Simulation summary

optB88-vdW//rev-vdW-DF2 gives the reaction (Cp)* → cyclo[CCHCHCHCH]* + H* on Si-terminated IrSi(011) (axes b < a < c) (remark: the same calculation in rev-vdW-DF2 missed its lab check) a barrier height from the adsorbed reactant to the transition state of 1.01 eV.
optB88-vdW//rev-vdW-DF2 predicts that the surface reaction AlO_ad → Al_ad + O_ad on the Al termination of RuAl(100) (remark: the same calculation in rev-vdW-DF2 missed its lab check) has a barrier height from the adsorbed reactant to the transition state of 1.17 eV.
r2SCAN+rVV10//rev-vdW-DF2 gives RuH(PF3)* dissociation to RuH* + PF3* over the Ru/Si-terminated CsCl-type RuSi(110) slab (remark: the same calculation in rev-vdW-DF2 missed its lab check) a barrier height from the adsorbed reactant to the transition state of 1.20 eV.
RPBE//rev-vdW-DF2 predicts that NH3* → NH2* + H* on acac-precovered Ru(0001) (2.5 acac/nm²) (1.59 nm² cell, acac: acetylacetonate) (remark: the barrier may be too high, as the path starts above the reactants' lowest state) has a barrier height from the adsorbed reactant to the transition state of 2.01 eV, an activation barrier for the back reaction starting from separately adsorbed products of 1.80 eV and a transition-state energy relative to the gas-phase reactant of 1.19 eV.
RPBE//rev-vdW-DF2 gives Al(C2H5)2Cl(ads) → Al(C2H5)2(ads) + Cl(ads) on RhAl(110) with mixed Al/Rh termination a barrier height from the adsorbed reactant to the transition state of 0.09 eV and a transition-state energy relative to the gas-phase reactant of -0.36 eV.
rev-vdW-DF2 gives the loss of one O atom from adsorbed HCOOH to the Mo(111) surface, leaving CHOH* and O* (remark: this method missed its lab check) a barrier height from the adsorbed reactant to the transition state of 0.69 eV and a transition-state energy relative to the gas-phase reactant of -1.03 eV.
rev-vdW-DF2 predicts that dissociation of adsorbed SiH2F into SiH2* and F* on Si-terminated C54 TiSi2(111) (remark: this method missed its lab check) has a barrier height from the adsorbed reactant to the transition state of 0.30 eV.
RPBE//rev-vdW-DF2 predicts that the reaction CHCHCHCHC* → CCHCHCHC* + H* on Ir(111) has a barrier height from the adsorbed reactant to the transition state of 0.49 eV.